Simulation summary

Compound; Space group; Theory; Result
ErSi in contact with GaN(0001); -; DFT-r2SCAN; γ_int 0.54 J/m²
orthorhombic Ca3Ir2Ge3; Cmcm, No. 63; DFT-r2SCAN; "electric field gradient V_zz at Ir 14.9 ×10²¹ V/m²; η_Q(Ir) 0.32; magnitude of the Ir quadrupole coupling constant 294 MHz; highest nuclear quadrupole resonance frequency of iridium 149 MHz"